Simulation summary

Formula & System & Theory & Remark & Samarium segregation energy relative to the mid-slab position, negative values favorable [eV per Sm] \\
\hline
vacuum-separated Hf$_{0.5}$Zr$_{0.5}$O$_{2}$ (001) slab containing 6 cation planes and constructed from the non-centrosymmetric orthorhombic structure (space group Pca2_1) & polar axis c, Hf and Zr in alternating planes, 1×2 cell, with 2 OH⁻ on the positive face and 2 H⁺ on the negative face, doped with 2 Sm for Hf and 1 O vacancy per 53 Å² cell, dopants in the outermost cation layer at the positive face & r2SCAN on r2SCAN+rVV10 geometries & the same calculation in r2SCAN+rVV10 missed its lab check; includes a lasting rearrangement of the host; the doped film is only metastable with the dopants in the middle; includes a rearrangement of a face with the dopants in the middle & -0.450 \\